According to r2SCAN, tetragonal O12PuTa4 (space group I4/mmm, #139) has an electron effective mass m* of 31.00 mₑ.

At the r2SCAN level, tetragonal BaNa6O4 (space group P42/nmc, #137) shows an electron effective mass m* of 0.42 mₑ.

According to r2SCAN+rVV10, tetragonal As4Ge2Sn (space group P-42m, #111) has an electron effective mass m* of 0.24 mₑ.

At the r2SCAN level, monoclinic HKO4RaSi (space group P21, #4) shows an electron effective mass m* of 0.43 mₑ.

According to r2SCAN, monoclinic Ca2PbS4Sn (space group P2/m, #10) has an electron effective mass m* of 0.34 mₑ.

At the r2SCAN+rVV10 level, monoclinic C10H10Cu2O12 (space group P21/c, #14) shows an electron effective mass m* of 13.00 mₑ.

At the r2SCAN+U+rVV10 level, triclinic CrF6InSb (space group P1, #1) shows an electron effective mass m* of 1.20 mₑ.

At the r2SCAN+rVV10 level, orthorhombic Cs2CuNbSe4 (space group Fddd, #70) shows an electron effective mass m* of 2.30 mₑ.

According to r2SCAN+rVV10, Rb2KTlCl6 (space group P21/c) has an electron effective mass m* of 1.40 mₑ.

According to r2SCAN+U, chromium orthovanadate-III has an electron effective mass m* of 2.80 mₑ.

At the r2SCAN level, orthorhombic AlBiO3 (space group Pnma, #62) shows an electron effective mass m* of 0.43 mₑ.

At the r2SCAN level, brownmillerite GaO5ScSr2 shows an electron effective mass m* of 0.49 mₑ.

At the r2SCAN level, AgSeF5 (space group Cc) shows an electron effective mass m* of 1.40 mₑ.

In experiments on InSe (phase not stated), the electron mass is 0.143 m_e. According to r2SCAN+rVV10, monoclinic indium monoselenide (space group C2/m, #12) has an electron effective mass m* of 0.24 mₑ.

According to r2SCAN+rVV10, tetragonal AlInMnTe4 (space group I-4, #82) has an electron effective mass m* of 0.54 mₑ.

According to r2SCAN, monoclinic N6Pm2PuSr3 (space group C2/m, #12) has an electron effective mass m* of 6.60 mₑ.

According to r2SCAN+rVV10, SiAs (space group R-3m) has an electron effective mass m* of 0.31 mₑ.

According to r2SCAN, tetragonal As5Rh5V4 (space group I-4, #82) has an electron effective mass m* of 1.10 mₑ.

According to r2SCAN, monoclinic BiF7Pt (space group P21/c, #14) has an electron effective mass m* of 1.80 mₑ.

At the r2SCAN+U level, orthorhombic CoO8Pa2Sn (space group Cmmm, #65) shows an electron effective mass m* of 11.00 mₑ.

At the r2SCAN level, CaAg2GeF8 (space group P2/m) shows an electron effective mass m* of 0.58 mₑ.

At the r2SCAN+rVV10 level, KNa2CeCl8 (space group P2/m) shows an electron effective mass m* of 0.54 mₑ.

At the r2SCAN+rVV10 level, TlHgSbS3 (space group P21/m) shows an electron effective mass m* of 0.36 mₑ.

According to r2SCAN, tetragonal F8Pb3Sr (space group I4/mmm, #139) has an electron effective mass m* of 1.70 mₑ.